GGA-PBEsol gives monoclinic In2GeSiO7 (space group Cm) (under biaxial strain of -1% in the (001) plane) a reciprocal of the direction-averaged inverse hole effective mass of 1.824 m0, a total energy per atom referenced to zero strain of 1.407 meV/atom and an average of the two in-plane principal stresses (tension taken as positive) of -1.669 GPa.
r²SCAN predicts that La2Ti2O7 (space group Cmc21) (+3% biaxial strain in the (001) plane, other dimensions held) (remark: doubtful) has a reciprocal of the direction-averaged inverse hole effective mass of 3.716 m0.
r²SCAN predicts that trigonal K3NaCr2O8 (space group P-3m1) (uniaxial [0001] strain of +2%) (remark: doubtful) has a reciprocal of the direction-averaged inverse hole effective mass of 3.885 m0.
GGA-PBE predicts that monoclinic SnPtS4 (space group P2/m) has a reciprocal of the direction-averaged inverse hole effective mass of 0.501 m0.
PBE+D3 gives orthorhombic SrSnO3 (space group Pnma) (uniaxial [010] strain of +2%) a reciprocal of the direction-averaged inverse hole effective mass of 2.148 m0, a total energy per atom referenced to zero strain of 2.839 meV/atom and a σ_uniaxial (tensile > 0) of 3.492 GPa.
revPBE+D3(BJ) predicts that paraelectric CsH2PO4 (under biaxial strain of +1.5% in the (001) plane) (remark: doubtful) has a reciprocal of the direction-averaged inverse hole effective mass of 5.896 m0.
GGA-PBEsol predicts that Ga3Al2N5 (space group R3m) has a reciprocal of the direction-averaged inverse hole effective mass of 0.545 m0.
GGA-PBEsol predicts that a 2D slab of VSeTe (uniaxially strained by +3% along a shortest lattice vector) (remark: doubtful: the gap is so narrow that the bands may be inverted) has a reciprocal of the direction-averaged inverse hole effective mass of 3.638 m0.
GGA-PBE predicts that chalcopyrite MgSiP2 (uniaxial [001] strain of -0.8%) has a reciprocal of the direction-averaged inverse hole effective mass of 0.342 m0, a total energy per atom referenced to zero strain of 0.173 meV/atom and a σ_uniaxial (tensile > 0) of -0.295 GPa.
PBEsol+D3 gives orthorhombic InAl3P2As2 (space group Pmm2) (uniaxial [100] strain of -0.8%) a reciprocal of the direction-averaged inverse hole effective mass of 0.247 m0.
LDA predicts that CdInAlO4 (space group R3m) has a reciprocal of the direction-averaged inverse hole effective mass of 2.479 m0, a Hill shear modulus of 36.29 GPa, a Hill Young's modulus E_H of 101.7 GPa, a single-crystal elastic constant C11 of 227.1 GPa and a single-crystal elastic constant C12 of 128.2 GPa.
GGA-PBEsol predicts that monoclinic MgCd2HgTe4 (space group Pm) (-2.25% strain along the [010] axis, no transverse cell relaxation) has a reciprocal of the direction-averaged inverse hole effective mass of 0.155 m0, a total energy per atom referenced to zero strain of 3.715 meV/atom and a σ_uniaxial (tensile > 0) of -1.470 GPa.
GGA-PBEsol gives BaAl2TiO6 (space group P4/mmm) a reciprocal of the direction-averaged inverse hole effective mass of 1.736 m0.
GGA-PBEsol gives Zn2SSe (space group P3m1) (-3.6% biaxial strain in the (0001) plane, other dimensions held) a reciprocal of the direction-averaged inverse hole effective mass of 0.320 m0 and an average of the two in-plane principal stresses (tension taken as positive) of -7.143 GPa.
SCAN predicts that KBaZrNbO6 (space group F-43m) (+1.6% biaxial strain in the (001) plane) has a reciprocal of the direction-averaged inverse hole effective mass of 1.430 m0.
LAK predicts that Sc5In2GaN8 (space group Cm) has a reciprocal of the direction-averaged inverse hole effective mass of 0.807 m0.
GGA-PBE gives trigonal Ga2AlAs3 (space group P3m1) a reciprocal of the direction-averaged inverse hole effective mass of 0.093 m0.
PBEsol+U predicts that monoclinic NaAgCuF4 (space group Pc) (+6.75% [010]/[001] shear strain) (remark: doubtful) has a reciprocal of the direction-averaged inverse hole effective mass of 7.418 m0.
r2SCAN+D3(BJ) gives rhombohedral Ge2O3H2 (space group R-3) (+1.5% [11-20]/[1-100] shear strain) a reciprocal of the direction-averaged inverse hole effective mass of 2.466 m0, a total energy per atom referenced to zero strain of 0.083 meV/atom and a shear stress of 0.138 GPa.
GGA-PBE gives tetragonal MgSn5O6 (space group P4mm) a reciprocal of the direction-averaged inverse hole effective mass of 1.244 m0.
TPSS predicts that monoclinic Ba2BiTaO6 (remark: doubtful) has a reciprocal of the direction-averaged inverse hole effective mass of 0.420 m0.
GGA-PBEsol predicts that In2GaAlAs3P (space group Cm) has a reciprocal of the direction-averaged inverse hole effective mass of 0.093 m0.
LAK gives tetragonal ZrWO5 (space group I4mm) (remark: doubtful) a reciprocal of the direction-averaged inverse hole effective mass of 1.610 m0.
r²SCAN gives In3AlP4 (space group Cm) a reciprocal of the direction-averaged inverse hole effective mass of 0.245 m0.